Computed values

Formula	Space group	System	Functional	Ionization potential [eV]
(0001) K2SiB6As surface	No. 166	-	DFT (r2SCAN)	2.70
(100) Zn4P2S surface	No. 96	-	r2SCAN+rVV10	4.69
2H-NbS2	P63/mmc	(0001) surface	r2SCAN+rVV10	6.30
(10-11) CrWF6 surface	No. 155	-	r2SCAN+U	5.72
(100) ZnZrN2 surface	No. 33	-	DFT (r2SCAN)	3.79
FeTaO4 (iron orthotantalate)	No. 26	(100) facet	DFT (r2SCAN)	7.31
(010) MnSn(PO4)2 surface	No. 11	-	r2SCAN+U	6.90
Ca4CoN4	I4/m	(121) surface	DFT (r2SCAN)	3.29
(111) Zr3WN6 surface	No. 206	-	DFT (r2SCAN)	5.34
(101) BeB2N2 surface	No. 58	-	DFT (r2SCAN)	3.96
(010) La2HfO5 surface	No. 14	-	DFT (r2SCAN)	5.78
(010) MnTiO4 surface	No. 31	-	r2SCAN+U	7.78